Simulation summary

Experimentally, unstrained In (I4/mmm) has an electron–phonon coupling constant of 0.81 (empirical value). According to DFT-PBEsol, body-centered tetragonal In (+3% biaxial strain in the (100) plane, other dimensions held) has an electron-phonon coupling strength λ of 1.185 and an electron MFP at room temperature of 7.079 nm.
At the DFT-HSE06 level, TiMoGe₂Si₂ (C2) shows a formation energy from the elements of -0.4 eV/atom.
At the DFT-HSE06 level, CoB₂ (Pmmn) shows a calculated energy band gap of 0.0 eV.
At the mBEEF level, CrAuSe₄ (P2/m) shows a mean atomic volume of 23 A^3/atom.
According to DFT-HSE06, NaY₂AgSe₄ (P2/m) (-3% uniaxial strain along [010]) has a longest Se bond length in the first coordination shell of 3.016 Å and a ⟨ε⊥⟩ of 0.899 %.
At the DFT (LDA) level, tetragonal PtS (+2% uniaxial strain along [100], other dimensions held) shows a strain energy of 4.926 meV/atom and a stress along the uniaxial loading direction (positive for tension) of 4.309 GPa.
According to optB86b-vdW, Ba2YZrO6 (C2/m) (+2.4% biaxial strain in the (001) plane, other dimensions held) has a calculated energy band gap of 0.0 eV.
At the DFT-PBEsol level, Cs2LiAuF6 (I4/mmm) (+6.75% shear strain between [110] and [001]) shows a strain energy of 3.731 meV/atom and a σ_shear of 1.029 GPa.
According to DFT-PBEsol, NaSrGaF₆ (P312) has a min. optical phonon freq. at Γ (imag. as negative) of 55.80 cm-1, a one-third of the trace of the high-frequency dielectric tensor of 2.089, a long-wavelength index of refraction (isotropic average) of 1.445 and a linear birefringence (e-ray index minus o-ray index) of -0.001.
According to DFT-r2SCAN, layered LiNbO₂ (+0.8% biaxial strain in the (11-20) plane) has a direction-averaged lattice contribution to the thermal conductivity at room temperature of 18.52 W/m·K, a lattice contribution to the thermal conductivity normal to the c axis at room temperature of 25.38 W/m·K, a κph ∥ c at room temperature of 4.796 W/m·K and an average lattice thermal conductivity of the isotopically pure crystal at room temperature of 18.87 W/m·K.
According to PBEsol+DMFT, NiZnTe (P4/nmm) has a largest screened d-shell local moment in the paramagnetic phase of 0.017 μB, a maximum equal-time d-shell moment of 0.877 μB and a m*/m_band of 1.183.
According to v2-sregTM, double perovskite Sr2AlTaO6 (Fm-3m) (+1% biaxial strain in the (110) plane) has a calculated energy band gap of 3.7 eV.